{"formula": "BaDy2NiO5", "sg": "Immm", "case": "(011) surface, ending in half a plane of Ba over O, from the bulk band edges", "xc": "HSE06", "remark": "4f levels left out", "electron affinity [eV]": -0.07}
{"formula": "(010) KLYF surface", "sg": "P21/c", "case": "F termination above K, F, F and F, from the bulk band edges", "xc": "HSE06", "electron affinity [eV]": -0.16}
{"formula": "(001) orthorhombic perovskite lanthanum scandate surface", "case": "2 O termination above O, from the bulk band edges", "xc": "HSE06", "electron affinity [eV]": 0.67}
{"formula": "YAlO3", "sg": "Pnma", "case": "(001) surface, ending in 2 O over O, from the bulk band edges", "xc": "r²SCAN", "electron affinity [eV]": 0.55}
{"formula": "(110) cadmium diarsenide surface", "sg": "I4122", "case": "a half-occupied layer of Cd termination above 2 As, from the bulk band edges", "xc": "HSE06", "electron affinity [eV]": 3.49}
{"formula": "(010) UPb2TeO8 surface", "sg": "P21/c", "case": "O termination above Pb, from the bulk band edges", "xc": "r²SCAN", "electron affinity [eV]": 4.56}
{"formula": "K2NaAlP2", "sg": "Ibam", "case": "(011) surface, ending in P over K, from the bulk band edges", "xc": "HSE06", "electron affinity [eV]": 1.66}
{"formula": "(100) ethylenediammonium tetrachlorocadmate surface", "sg": "P21/c", "case": "Cl termination above Cd, from the bulk band edges", "xc": "HSE06", "electron affinity [eV]": 3.30}
{"formula": "Al4SbAs3", "sg": "P-43m", "case": "(210) surface, ending in Al over 2 As, from the bulk band edges", "xc": "r2SCAN+rVV10", "electron affinity [eV]": 4.23}
{"formula": "(11-20) B4 magnesium selenide surface", "case": "MgSe termination above MgSe, from the bulk band edges", "xc": "HSE06", "electron affinity [eV]": 3.17}
{"formula": "BaYFe2O5", "sg": "P4/mmm", "case": "(103) surface, ending in 0.5 O (out of YO) over O, Ba and Fe, from the bulk band edges", "xc": "HSE06", "electron affinity [eV]": 1.84}
{"formula": "(11-1) ZnCu2SiTe3S surface", "sg": "Cm", "case": "a half-occupied layer of Zn termination above Te, from the bulk band edges", "xc": "HSE06", "electron affinity [eV]": 3.60}
{"formula": "(110) delta-germanium disulfide surface", "sg": "I41/acd", "case": "a half-occupied layer of S termination above GeS, from the bulk band edges", "xc": "r2SCAN+rVV10", "electron affinity [eV]": 4.17}
{"formula": "(011) silver dicyanamide surface", "sg": "Pnma", "case": "CN2 termination above AgC, from the bulk band edges", "xc": "r2SCAN+rVV10", "electron affinity [eV]": 2.58}
{"formula": "MgSi16O32", "sg": "P2/m", "case": "(001) surface, ending in 2 O over Si2O, Si2O and 2 O, from the bulk band edges", "xc": "HSE06", "electron affinity [eV]": 1.37}
{"formula": "(01-1) Ca2BaGe3O9 surface", "sg": "P-1", "case": "2 O termination above CaO, from the bulk band edges", "xc": "HSE06", "electron affinity [eV]": 2.63}
{"formula": "(01-12) sodium hexahydroxostannate surface", "sg": "R-3", "case": "H termination above O and Na, from the bulk band edges", "xc": "r2SCAN+rVV10", "electron affinity [eV]": 1.92}
{"formula": "(010) MnCs4As2S8 surface", "sg": "P-1", "case": "Cs termination above S, from the bulk band edges", "xc": "r2SCAN+rVV10", "electron affinity [eV]": 2.30}
{"formula": "ZnC4N2S4O8F12", "sg": "P21/c", "case": "(001) surface, ending in F (out of NOF) over F, CF, NO (out of NOF), S, OF, S, O, C, O, ZnF4, O, C, O, S, OF, S and NOF, from the bulk band edges", "xc": "r2SCAN+rVV10", "electron affinity [eV]": 1.75}
{"formula": "barium aluminum oxide BaAl4O7", "sg": "Pnma", "case": "(010) facet, BaO termination above Al, from the bulk band edges", "xc": "r²SCAN", "electron affinity [eV]": 0.99}
{"formula": "strontium ruthenium fluoride SrRuF6", "sg": "P-1", "case": "(10-1) facet, F termination above F and F, from the bulk band edges", "xc": "HSE06", "electron affinity [eV]": 5.81}
{"formula": "silver cadmium gallium sulfide AgCd2GaS4", "sg": "I-42m", "case": "(001) facet, a half-occupied layer of Cd termination above 2 S, from the bulk band edges", "xc": "HSE06", "electron affinity [eV]": 3.93}
{"formula": "(0001) gadolinium trihydride surface", "sg": "P-3c1", "case": "3 H termination above H, from the bulk band edges", "xc": "r²SCAN", "electron affinity [eV]": 4.41}
{"formula": "(10-10) cesium magnesium bromide surface", "sg": "P63/mmc", "case": "CsBr termination above 2 Br, from the bulk band edges", "xc": "HSE06", "electron affinity [eV]": 0.99}